DFT results

## O vacancy in the vicinity of the a-InGaZn$_4$O$_7$/a-HfO$_2$ interface, z = 2.9 Å into a-InGaZn$_4$O$_7$ (z = 0 at interface 2), bonding neighbors: 1 Ga, 3 Zn
r²SCAN results
remark: one site in one model; shallow levels aren't counted; a lower structure may be missing
thermodynamically stable charge state for all Fermi levels in the gap of amorphous InGaZn$_4$O$_7$: 2 e

## Ge_Zn defect near the interface between amorphous Al$_2$O$_3$ and the amorphous InGaZn$_4$O$_7$ beneath it, 2.3 Å from interface 1 on the amorphous InGaZn$_4$O$_7$ side
HSE06 results
remark: one site in one model; shallow levels aren't counted
thermodynamically stable charge state for all Fermi levels in the gap of amorphous InGaZn$_4$O$_7$: 2 e